Hf2 N3 Ti1 (100) surface (C2/m), film 6.6 angstroms in thickness by r²SCAN => work function φ 2.3 eV
rock-salt NbC (Fm-3m), (001) surface, 8.9 Å film by r²SCAN => work function φ 3.5 eV; vs observed: NbC (Fm-3m): work function = 3.8 eV
Cu2 Sb1 (001) surface (P4/nmm), film 6.2 angstroms in thickness by PBE+D3(BJ) => work function φ 4.7 eV
NiAs-type NiTe (P63/mmc), (11-20) surface, 7.9 Å film by PBE => work function φ 4.5 eV
Al5 Cu2 (010) surface (P-1), film 17.0 angstroms in thickness by PBE => work function φ 4.2 eV
O8 Pb1 Sn3 (010) surface (Cmmm), film 3.5 angstroms in thickness by PBE+D3(BJ) => work function φ 6.3 eV
WC-type WN (11-20) surface, film 5.7 angstroms in thickness by PBE => work function φ 4.5 eV; vs observed: WN (phase not stated): work function = 5 eV
Sn2 W1 (0001) surface (P6222), film 10.0 angstroms in thickness by HSE06 => work function φ 4.1 eV
hcp Ru (P63/mmc), (10-10) surface, 7.0 Å film by PW91 => work function φ 4.6 eV; vs observed: work function = 4.6 eV (single crystal, (10-10) face, recommended from several methods)
Cu1 In4 (110) surface (Ccce), film 8.2 angstroms in thickness by PBEsol => work function φ 4.0 eV
Ti2O3 (R-3c), (0001) surface, 11.5 Å film by PBEsol+D3(BJ) => work function φ 3.2 eV; vs observed: Ti2O3 (R-3c): work function = 3.9 eV (single crystal, (10-12) face, UHV cleaved)
Zintl phase NaTl (001) surface, film 11.2 angstroms in thickness by PBEsol => work function φ 3.0 eV